DFT results

| formula | space group | system | functional | remark | E_form [eV] |
|---|---|---|---|---|---|
| Pb4SnS4Se | Cm, #8 | neutral F interstitial defect, 30-atom cell, μi = μi(pure element) | PBEsol | - | -2.07 |
| WMo3Fe8 | P3m1, #156 | neutral Fe vacancy (site 1 of 4), 36-atom cell, μi = μi(pure element) | r²SCAN+rVV10 | doubtful: it includes the strain energy of another functional's geometry | 1.85 |
| VCoPt14 | P4/mmm, #123 | neutral Pt vacancy (site 2 of 5), 32-atom cell, μi = μi(pure element) | r2SCAN | - | 0.86 |
| Sc4GeO8 | C2/m | neutral Sc vacancy (4-fold site), 26-atom cell, from the pure elements | PBEsol | doubtful | 12.74 |
| ScPd9Ag2 | P4/mmm, #123 | neutral antisite Sc on the Pd sublattice (site 3 of 4), 24-atom cell, μi = μi(pure element) | r²SCAN+SOC | doubtful: it includes the strain energy of another functional's geometry | -2.62 |
| CoNi3Cu4 | Cmm2, #35 | neutral Co vacancy, 32-atom cell, μi = μi(pure element) | r2SCAN | - | 0.94 |
| Fe13Ir3 | P4/mmm, #123 | neutral Fe vacancy (site 2 of 4), Ir-rich environment, 32 atoms per supercell | r2SCAN | - | 1.68 |
| GaAl5PAs5 | R3, #146 | neutral As vacancy (site 2 of 3), 24-atom cell, μi = μi(pure element) | LDA | doubtful: it includes the strain energy of another functional's geometry | 3.83 |
| Hf2TiMo3N6 | P1, #1 | neutral N vacancy (site 1 of 2), 36-atom cell, μi = μi(pure element) | r2SCAN | - | 3.33 |
| CoMoP2 | P63/mmc, #194 | neutral antisite Mo on the P sublattice, 32-atom cell, μi = μi(pure element) | SevenNet-l3i5 (machine-learned potential) | - | 1.37 |
| YIr4Ge6 | I-42m, #121 | neutral Ge vacancy (site 1 of 2), 33-atom cell, μi = μi(pure element) | PBEsol | doubtful | 0.91 |
| HfZrTi4N6 | P3m1, #156 | neutral N vacancy (site 5 of 6), 48-atom cell, μi = μi(pure element) | HSE06 | doubtful: it includes the strain energy of another functional's geometry | 2.59 |
| ScAuSi | P-6m2, #187 | neutral Sc vacancy (site 2 of 2), 24-atom cell, μi = μi(pure element) | r2SCAN | - | 2.81 |
| ZrNbSi2As2 | P4mm, #99 | neutral Nb vacancy, 24-atom cell, μi = μi(pure element) | r2SCAN | - | 4.24 |
| Ge5Si5C2 | P1, #1 | neutral Ge vacancy (site 2 of 5), 48-atom cell, μi = μi(pure element) | HSE06 | doubtful: it includes the strain energy of another functional's geometry | 1.46 |
| Na2HOBr | P21/m, #11 | neutral Li interstitial defect, 30-atom cell, μi = μi(pure element) | HSE06 | doubtful: it includes the strain energy of another functional's geometry | 1.59 |